Ga2Al5As2Sb5 [R3m, No. 160], neutral As on the Ga site (next to 4 Sb), relative to the pure elements, supercell of 42 atoms by HSE06 (remark: doubtful: it includes the strain energy of another functional's geometry) → formation energy E_f 1.82 eV
Al5BN3As3 [P3m1], neutral B-on-Al antisite (site 1 of 5), 48-atom cell, from the pure elements by LDA (remark: doubtful: it includes the strain energy of another functional's geometry) → formation energy E_f 3.72 eV
CuSbS2 (copper antimony disulfide) [P-1, No. 2], neutral S vacancy (3-fold site), relative to the pure elements, supercell of 32 atoms by PBEsol → formation energy E_f 1.83 eV
La6AlBi [P4/mmm, No. 123], neutral La vacancy (next to 2 Al, 2 Bi and 8 La), relative to the pure elements, supercell of 32 atoms by HSE06 (remark: doubtful: it includes the strain energy of another functional's geometry) → formation energy E_f 0.78 eV
Ca8As5P [I-4, No. 82], neutral Ca vacancy (site 2 of 2), relative to the pure elements, supercell of 28 atoms by PET-OMat-S (machine-learned potential) → formation energy E_f 2.65 eV
Pt4Cu3 [R3, No. 146], neutral Pt vacancy (site 1 of 2), 28-site supercell, μ_Cu at the Cu-rich limit by PBEsol → formation energy E_f 1.46 eV
ScNi2P2 [I4/mmm, No. 139], neutral Sc on the Ni site, relative to the pure elements, supercell of 25 atoms by r2SCAN → formation energy E_f 1.96 eV
Sn2Pt2S7Te [Cm, No. 8], neutral Sn on the Pt site, relative to the pure elements, supercell of 24 atoms by HSE06 → formation energy E_f 0.31 eV
Sr3Zn8Ga3 [P-1, No. 2], neutral Zn vacancy (9-fold site), relative to the pure elements, supercell of 28 atoms by PET-MAD-S 1.6 (machine-learned potential) (remark: doubtful: a label or description may not fit the structure that was computed) → formation energy E_f 0.68 eV
Ba5Ge2Bi [I4/mcm, No. 140], neutral Ba vacancy (14-fold site), relative to the pure elements, supercell of 32 atoms by HSE06 (remark: doubtful: it includes the strain energy of another functional's geometry) → formation energy E_f 0.48 eV
beta-bismuth monoiodide, neutral I vacancy (site 2 of 2), 24-site supercell, μ_Bi at the Bi-rich limit by LDA → formation energy E_f 1.12 eV
Ba2LaNbO6 [P21/c, No. 14], neutral O vacancy (site 3 of 3), relative to the pure elements, supercell of 40 atoms by PBEsol → formation energy E_f 6.30 eV
Sr2MgS3 [P-3m1], neutral Li interstitial, 24-atom cell, from the pure elements by vdW-DF2 (remark: doubtful: it includes the strain energy of another functional's geometry) → formation energy E_f 1.85 eV
Cd5S2Se2Te [P1, No. 1], neutral Cu interstitial, relative to the pure elements, supercell of 30 atoms by SevenNet-l3i5+D3(BJ) (machine-learned potential) → formation energy E_f 0.93 eV
Mg2YPd4Sn [R-3m, No. 166], neutral Mg vacancy, relative to the pure elements, supercell of 32 atoms by PBEsol → formation energy E_f 1.86 eV
TaW2MoS8 [P1], neutral S vacancy (site 6 of 8), 24-atom cell, from the pure elements by r2SCAN+D3(BJ) → formation energy E_f 3.20 eV
CsH5P2O8 [P-1, No. 2], neutral O vacancy (site 7 of 8), relative to the pure elements, supercell of 32 atoms by PBEsol → formation energy E_f 3.72 eV
Ga8P5As3 [R3m], neutral P vacancy (site 2 of 5), 48-atom cell, from the pure elements by HSE06 (remark: doubtful: it includes the strain energy of another functional's geometry) → formation energy E_f 3.97 eV
NbMo7 [R-3m], neutral Nb vacancy, 32-atom cell, Mo-rich by r2SCAN → formation energy E_f 3.26 eV
TaWS4 [R3m, No. 160], neutral Ta on the W site, relative to the pure elements, supercell of 24 atoms by GAM (remark: doubtful: it includes the strain energy of another functional's geometry) → formation energy E_f -0.75 eV
La2Pd4Ge3As [P4mm, No. 99], neutral La vacancy (next to 8 Ge and 8 Pd), relative to the pure elements, supercell of 30 atoms by PET-OMAD-S (machine-learned potential) → formation energy E_f 4.15 eV
W2TiMoS8 [P3m1, No. 156], neutral W on the Ti site, relative to the pure elements, supercell of 48 atoms by HSE06+D3(BJ) (remark: doubtful: it includes the strain energy of another functional's geometry) → formation energy E_f 2.15 eV
In6AsSb5 [C2, No. 5], neutral Sb vacancy (site 2 of 5), relative to the pure elements, supercell of 36 atoms by N12 (remark: doubtful: it includes the strain energy of another functional's geometry) → formation energy E_f 2.26 eV
In6GaNAs6 [P1, No. 1], neutral As on the In site (site 3 of 6), relative to the pure elements, supercell of 42 atoms by PBEsol → formation energy E_f 1.51 eV